Calculated properties

Calculations on the W-O pair (W on Ru's site and interstitial O) in Ru (space group P63/mmc) (96-site supercell, 3.14 Å apart, sharing 2 host neighbours, O beside 4 Ru) with DFT-r2SCAN yield a d_min(O-Ru) of 1.88 Å.